| formula | symmetry | system | functional | remark | result |
|---|---|---|---|---|---|
| O vacancy near the amorphous ZrO2/amorphous Al2O3 interface | - | a-Al2O3 side, 5.2 Å from interface 1, site with 3 Al nearest neighbors | HISS | one site in one model; a nearby site is lower; a lower state of another sort isn't counted; a lower structure may be missing; the same calculation in HSE06 missed its lab check | U_eff (q = +1) -0.45 eV |
| Si-O bond breaking by H3PO4 (aqueous, SiO_xN_y cluster model SiF3-OSi(NH2)3) | - | 3 additional explicit water molecules, 1 M etchant, associative mechanism | ωB97M-V/SMD//B3LYP-D4 | this method missed its lab check; no saddle was found, so a constrained structure stands in for it | ΔG_TS1 relative to the sum of the isolated reactants (Si–O bond making, T = 25 °C) 5.4 kJ mol⁻¹ |
| GaN(1-100) with an overlayer of SiO2 | - | Ga atom (bonded to 1 O at 1.79 Å and 3 N at 1.92 to 1.95 Å; 1.9 Å from the defect's centre; 0.8 Å into the GaN from the interface) at an N dangling bond (backed by three Ga) (charge 0; spin moment 1 μB; 1.0 Å into the GaN from the interface) in a stack | HSE06 ΔSCF | atoms' shifts narrowly missed their lab check; one small model of the interface; the mean of any spin-split line | Ga 2p core-level shift (CLS) referenced to the same atom in the defect-free cell -0.05 eV |
| 4H-SiC (space group P6₃mc) in which V replaces 6.25% of the Si atoms (3.0×10²¹ cm⁻³) | - | periodic array of neutral dopants, site beside 4 C (quasi-cubic), at the undoped r2SCAN lattice, no spin-orbit coupling | LAK on r2SCAN geometries | not checked against measurements | theoretical lowest maj.-spin in-gap IB mean energy, E − E_VBM 1.57 eV; theoretical bottom of the lowest in-gap impurity band (majority spin) above the VBM 1.50 eV; theoretical top of the lowest majority-spin impurity band in the gap above the valence band edge 1.68 eV; electron occupancy of the lowest spin-up (majority) impurity band in the gap 89 %; percentage of the lowest majority-spin impurity band in the gap residing on V 85 %; percentage of the lowest majority-spin in-gap impurity band on the neighbors of V 3 % |
| interfacial Rh at coincident Mo(001)/TiN(001) | - | most open Mo site, solute density 1/0.79 nm⁻², coincidence cell 8:9, twist 45°, ε(TiN) = -0.7%, -0.7% | r2SCAN | not checked against measurements; an idealized interface, with no sites tried inside the TiN | energy of the segregated solute minus that of the solute on a substitutional site in bulk Mo -0.22 eV |
| reaction HI* → H* + I* on Mo(110) precovered with 1.7 PhEt per nm² | - | 1.75 nm² cell, PhEt: ethylbenzene | harmonic transition-state theory on rev-vdW-DF2 | this method missed its lab check on clean surfaces' barriers; the search may have missed a lower arrangement of the layer; the saddle is mainly another motion than the bond's breaking | log10 of the rate constant of the forward reaction in s⁻¹ at 200 °C 12.3; log10 of the rate constant of the forward reaction in s⁻¹ at 300 °C 12.3; log10 of the rate constant of the forward reaction in s⁻¹ at 400 °C 12.3; log10 of the reverse rate coefficient in s⁻¹ per surface site at 300 °C, for unit coverages of the reacting species -9.0 |
| 1 ML H(fcc)/Ru(0001) | - | In atom (bonded to 3 Cl, and to Ru of the surface) of intact adsorbed InCl3, areal coverage of 0.99 per square nanometer | r2SCAN+rVV10 | - | r(In-Cl) 2.36 Å; length of the In-Ru bond to the substrate 2.90 Å; vertical distance above the highest heavy atom of the adsorbate-free surface 3.0 Å |
| diamond cubic silicon | - | Au substitutional neighboring a Ge substitutional, charge +1, spin 1, about Cs symmetry, nucleus: Au with 3 Si at 2.43 Å and 1 Ge at 2.57 Å, part of the defect and with the most spin | PBEsol on HSE06 geometries | the ground state is unsure | net unpaired spin inside the atomic Voronoi polyhedron 0.287 electrons |
| bare β-Si3N4 (10-10) surface | - | reacted WF6 (split into F4W (on N) and 2 × F (on Si)), areal coverage of 0.76 per square nanometer | r2SCAN on r2SCAN+rVV10 geometries | other products may be lower | ΔE_vac (adsorbate-covered minus adsorbate-free surface) 0.42 eV |
| SiHCl3 on the Si-terminated CoSi2(111) surface bearing 3.4 acetylacetonate ligands per nm² | - | 1.49 nm² cell, acac: acetylacetonate | rev-vdW-DF2 | the layer rearranges into a lower form than its reference; the layer has a lower arrangement that the search missed | maximum Cl–Si bond distance in the adsorbate 2.05 Å; intra-adsorbate Si–H bond length 1.48 Å |
| alpha-Al2O3 | R-3c | C on Al's site next to Ga on Al's site, charge 0, spin 1/2, about C1 symmetry, nucleus: O with 4 Al at 1.84 to 1.97 Å, 2.57 Å from the atom with the most spin | DD-PBE0 on HSE06 geometries | this charge is never the stable one | isotropic part of the ¹⁷O hyperfine tensor -6.62 MHz; axial component of the ¹⁷O hyperfine tensor, (A∥ − A_iso)/2 -2.72 MHz; ¹⁷O quadrupolar coupling constant CQ 2.62 MHz; net unpaired spin inside the atomic Voronoi polyhedron 0.017 electrons |
| hydroxylated monoclinic HfO2(001) surface (7.6 bridging OH/nm²) | - | C atom (in C3H8HfN; bonded to 2 H, N and C) of the adsorbed product of the step O-H* + (O)2Hf(NEtMe)2* → (O)3Hf(NEtMe)* + HNEtMe (earlier: Hf(NEtMe)4 binds at O-H and loses NEtMe as HNEtMe, then the grafted group loses NEtMe as HNEtMe to another O-H), areal coverage of 0.95 per square nanometer | PBEsol ΔSCF on r2SCAN+rVV10 geometries | not checked against measurements; the product may have lower forms | C 1s binding energy shift relative to C bonded to 2 H, N and C in gas-phase Hf(NEtMe)4 -0.07 eV |
| amorphous In-Ga-Zn oxide (In:Ga:Zn = 3:1:2) | - | In atom (neighbours O at 2.02, 2.10, 2.18 and 2.49 Å; H at 1.70 Å; nearest metal In at 3.19 Å; 1.7 Å from the defect) at an O vacancy with one H 2.3 Å away (charge -1; as H on metal; the missing O was bonded to 3 In and 1 Ga; the metals nearest to the vacant site are Ga at 1.8 Å, In at 2.1 Å, In at 2.3 Å, In at 2.7 Å and Zn at 3.0 Å) | HSE06 ΔSCF on r2SCAN geometries | not checked against measurements; a learned potential made the glass; the structure isn't a minimum in HSE06; it may ionize in a larger cell; metals trap two of the electrons, and in HSE06 such forms are almost never as stable as charge +1; without the cell's charged background, about 0.2 eV higher per unit of positive charge | XPS chemical shift ΔEb of the In 3d level relative to its mean in the defect-free film -0.11 eV |
| bare Rh(111) | - | N atom (in C2H6N; bonded to 2 C, and to 2 Rh of the surface) of the adsorbed product of the step SiMe3* → SiMe2* + Me* (earlier: SiMe3(NMe2) dissociates at its bond to NMe2), coverage 1.01 per nm² | RPBE ΔSCF on r2SCAN+rVV10 geometries | not checked against measurements; the product may have lower forms | core-level N 1s binding-energy shift (relative to N bonded to 2 C and Si in gaseous SiMe3(NMe2), after adding the adsorbate-free surface's work function) -0.27 eV |
| 4H-silicon carbide | - | C-on-Si antisite neighboring a S dopant on a C site, 4H polytype, charge +1, spin 1/2, on the hexagonal site of C and the quasi-cubic site of Si, about Cs symmetry, nucleus: Si with 4 C at 1.87 to 1.90 Å, 2.63 Å from the atom with the most spin | HSE06 | the isotropic part lacks core polarization | eigenvalue of A(²⁹Si) closest to zero -32.9 MHz; ²⁹Si hyperfine parameter A2 (principal values ordered by magnitude) -33.9 MHz; largest-magnitude principal value of the ²⁹Si hyperfine tensor -39.9 MHz |
| protolytic elimination of C2H6 from Al(C2H5)(NH2)2 + NH3 to form Al(NH2)3 in the gas phase | - | - | ωB97X-D3(BJ) | - | newly formed Al–N bond distance in product 1 1.77 Å; Mayer bond order (MBO) of the newly formed Al–N bond in the first product 1.17; Hirshfeld charge of Al in the first product 0.60 e; H-C bond length in the second product (bond formed by the reaction) 1.10 Å; Mayer's bond order for the new hydrogen-carbon bond in the second-listed product 0.98 |